| formula | space group | case | functional | remark | result |
|---|---|---|---|---|---|
| Ti3SiN2 | P63/mmc | dilute B solute on N's site | r²SCAN | - | enthalpy of solution at saturation 0.87 eV; ΔV 3.9 Å³ per solute atom |
| SrRu2P2 | I4/mmm | dilute Mn solute | r²SCAN | it replaces Ru | enthalpy of solution at saturation 0.75 eV; ΔV -2.1 Å³ per solute atom; magnetic moment m of the solute 2.6 μ_B |
| Ni4GeSi3 | P21/m | dilute B solute on Si's site | r²SCAN | - | enthalpy of solution at saturation 1.12 eV; ΔV -6.6 Å³ per solute atom |
| NiAs-type PtBi | P63/mmc | Al at infinite dilution | r²SCAN | it replaces Bi | enthalpy of solution at saturation 1.01 eV; ΔV -11.6 Å³ per solute atom |
| NiSi2 | Fm-3m | dilute Se solute | r²SCAN | it replaces Si | enthalpy of solution at saturation 2.29 eV; ΔV 8.8 Å³ per solute atom |
| Ca2Zn15Ga2 | R-3m | dilute Cu solute | r²SCAN | it replaces Zn | enthalpy of solution at saturation -0.14 eV; ΔV -3.7 Å³ per solute atom |
| L21 Cu2MnAl | - | Ge at infinite dilution | r²SCAN | it replaces Al | enthalpy of solution at saturation 0.53 eV; ΔV 1.2 Å³ per solute atom |
| Ti2CN | P4/mmm | dilute substitutional hafnium on the titanium site | r²SCAN | - | enthalpy of solution at saturation 0.30 eV; ΔV 5.1 Å³ per solute atom |
| Nb2C | Pnma | Bi at infinite dilution | r²SCAN | it replaces Nb | enthalpy of solution at saturation 4.00 eV; ΔV 5.6 Å³ per solute atom |
| Ti7SiN8 | Fm-3m | Co at infinite dilution | r²SCAN | it replaces Si | enthalpy of solution at saturation 0.31 eV; ΔV 2.1 Å³ per solute atom; magnetic moment m of the solute 2.0 μ_B |
| L10 FePt | - | Ag at infinite dilution | r²SCAN | it replaces Fe | enthalpy of solution at saturation 0.59 eV; ΔV 5.1 Å³ per solute atom |
| Eu2Mn5Al12 | R-3m | dilute Ru solute | r²SCAN | it replaces Mn | enthalpy of solution at saturation 0.33 eV; ΔV 0.6 Å³ per solute atom |
| C49 ZrSi2 | - | La at infinite dilution | r²SCAN | it replaces Zr | enthalpy of solution at saturation 1.96 eV; ΔV 16.8 Å³ per solute atom |
| Ca4Ni3C5 | C2/m | Cu at infinite dilution | r²SCAN | it replaces Ni | enthalpy of solution at saturation 0.34 eV; ΔV 2.8 Å³ per solute atom |
| triclinic Mn4Al11 | - | Si at infinite dilution | r²SCAN | it replaces Al | enthalpy of solution at saturation 0.39 eV; ΔV -3.8 Å³ per solute atom |
| SrAl4 | I4/mmm | dilute Sn solute | r²SCAN | it replaces Al | enthalpy of solution at saturation 0.34 eV; ΔV 9.3 Å³ per solute atom; vacancy–solute binding energy at the most strongly binding neighbor site 0.65 eV |